First-principles data

- amorphous InGaZnO₄ generated with a cooling rate of 270 K/ps, In atom (bonded to 5 O at 2.05 to 2.20 Å), quenched sample no. 4, free of defects: LAK on r²SCAN geometries (remark: such values missed their lab check, which had only other elements; a learned potential made the glass) quadrupole coupling constant C_Q of ¹¹⁵In 270 MHz